Formula & Space group & Case & Method & Remark & Result & measured \\
\hline
TlGaTe2 (thallium gallium telluride) & I4/mcm & (101) surface, 5.3 Å slab & DFT-PBEsol & - & ionization potential 4.88 eV & - \\
RuNi2Si6 & Immm & (001) surface, 11.7 Å film & DFT-r2SCAN & doubtful: it includes the strain energy of another functional's geometry & surface energy 1.83 J/m² & - \\
In2Ga3AlSb6 & P3m1 & neutral missing indium atom (site 1 of 2), 36 atoms per supercell & DFT-PBE & - & mean outward shift of the defect site's first shell of neighbours -0.489 Å; largest shift of a host atom 0.554 Å & - \\
W2MoSi6 & Fmmm & neutral missing silicon atom (next to 1 Mo, 5 Si and 4 W), supercell size: 27 atoms, reference: pure elements & r2SCAN+SOC & doubtful: it includes the strain energy of another functional's geometry & formation energy 2.84 eV & - \\
ordered InTe0.5Se0.5 & Cm & nanosheet, 2 ML & HSE06@PBE & doubtful & electron affinity 4.09 eV & - \\
Na2FeZnAs2 & P-4m2 & neutral iron-on-arsenic antisite, 24 atoms per supercell & DFT-PBEsol & not the ground state & density of states within about 0.4 eV of the Fermi level 0.608 states/eV per atom; spin polarisation near the Fermi level -56.45 %; net spin moment of the cell 14.42 μB; largest spin moment on one atom 2.655 μB & - \\
NbWSe4 & P-6m2 & neutral missing selenium atom (next to 3 Nb), 24 atoms per supercell & optB88-vdW & - & density of states within about 0.4 eV of the Fermi level 0.251 states/eV per atom & - \\
PbCdTe2 & R-3m & (11-20) surface, 6.6 Å film & DFT-PBEsol & doubtful: the gap is so narrow that the bands may be crossed or inverted & theoretical smallest direct gap 0.150 eV & - \\
Al2PAs & R-3m & (11-20) surface, 5.5 Å film & DFT-PBE & - & surface energy 0.95 J/m² & - \\
(100)-oriented perovskite yttrium chromite surface & - & 11.2 Å slab & DFT (LDA) & not the ground state & net magnetic moment 0.60 μB per atom & - \\
(110)-oriented L10 PdNi surface & P4/mmm & 11.3 Å slab & DFT-PBE & - & net magnetic moment 0.55 μB per atom & - \\
rock-salt aluminum arsenide & - & - & DFT-PBE & - & lattice constant a 5.304 Å; density 4.537 g/cm³; mean distance to the nearest neighbour 2.652 Å; shortest distance between two atoms 2.652 Å & AlAs (cubic, F-43m): density 3.76 g/cm³ (300 K) \\
(11-20)-oriented Sn4GeSeTe4 surface & R3m & 6.5 Å slab & AM05 & - & theoretical band gap 0.38 eV & - \\
(100)-oriented Ge2Si5C surface & I-4 & 5.3 Å slab & DFT-PBE & - & surface energy 1.03 J/m² & - \\
SrAl2Si2 & - & (11-20)-oriented slab, roughly 8 angstroms thick, using the ordered phase's crystallographic axes, outermost strontium atoms replaced by calcium & HSE03 & - & ionization potential 4.16 eV & - \\
(11-20)-oriented alpha-lithium gallate surface & R-3m & 7.3 Å slab & DFT-PBEsol & - & electron affinity 3.38 eV & - \\